Simulation summary

[r2SCAN meta-GGA] Ba₃MgMn₆Cu₂As₆Te₂ in P3m1, No. 156: magnetic moment = 0.00 μB per atom
[r2SCAN meta-GGA] CuCr3S5 in Pna21 (remark: the magnetic order is undecided): largest atomic moment = 2.78 μB, magnetisation = 0.46 T, lead of parallel spins over the best other order = -15 meV per magnetic atom
[r²SCAN+rVV10] calcium metavanadate in C2/m, No. 12: magnetic moment = 0.00 μB per atom
[r²SCAN+rVV10] Au2UTe6 in Cmcm: largest atomic moment = 2.12 μB, magnetisation = 0.00 T, size of the spin polarisation at Fermi level = 0.00 %, lead of parallel spins over the best other order = -14 meV per magnetic atom